Simulation summary

Within HSE06 on r²SCAN geometries, a Ga atom (bonded to 4 O; 3.29 Å from the defect) at interstitial H (charge -1; as a hydroxyl; nearest metals Zn at 2.6 Å, In at 2.7 Å, In at 2.7 Å, Ga at 3.0 Å and Ga at 3.3 Å) in low-density a-InGaZnO$_4$ (ρ = 5.24 g/cm³) (remark: such values missed their lab check; a learned potential made the glass; metals trap two of the electrons, and in HSE06 such forms are almost never as stable as charge +1; includes a lasting rearrangement of the glass) is found to have a ⁷¹Ga quadrupolar coupling constant C_Q of -15.5 MHz.